First-principles data

Compound & Symmetry & Method & Remark & Mixing energy relative to InO and AlO in the I4/mmm structure [meV per atom] \\
\hline
ordered Al$_{0.75}$In$_{0.25}$O & #38 & B3PW91 & doubtful: the cell and its end members may not have kept one structure & -15.73 \\
ordered Al$_{0.5}$In$_{0.5}$O & #107 & WC & - & -36.29 \\